Computed values

HSE run on B on Si's site with added H near the interface of amorphous SiO2 on amorphous InGaZnO4 (model 2), 3.0 Å into the amorphous SiO2 from interface 1 (remark: one site in one model; includes a wider rearrangement of the stack; not checked against measurements) finished: energy of reaction for passivation, atoms referenced to H2 molecules, Fermi energy at midgap of a-InGaZnO4 (negative = exothermic) = -2.76 eV